Calculations on Co2IrZn [P4/mmm] with PBEsol yield a cell volume per atom of 12 Å³/atom.
Calculations on InMgZr2 [P4/mmm] (on the lattice of Zr2InAl) with PBEsol yield an electrical resistivity at 300 K of 30 μΩ·cm.
With LDA, we obtain for 1T-Se2Ti (+2.4% uniaxial strain along [11-20]) a N(E) within ~0.2 eV of E_F of 0.334 states/eV per atom, a mean Fermi velocity ⟨v_F⟩ of 4.215 10⁵ m/s, a total energy per atom referenced to zero strain of 3.365 meV/atom and a longitudinal stress in uniaxial tension (+) or compression (−) of 2.642 GPa.
Calculations on LuHBr [R-3m] (on the lattice of LuHCl) with r2SCAN+D3(BJ) yield a lowest ω_opt(Γ) (< 0 if imaginary) of 65.02 1/cm.